Computed values

formula; method; remark; log10 k (s⁻¹) at 300 °C in 100 Pa N₂
gas-phase reaction Zr(N(CH3)2)3Cp → ZrH(N(CH3)2)2Cp + CH3NCH2; transition-state theory on ωB97M(2)//PBE0-D3(BJ) with Lindemann falloff; "the same calculation in ωB97M-V missed its lab check on main-group rates; the saddle lies below the separated products"; -4.1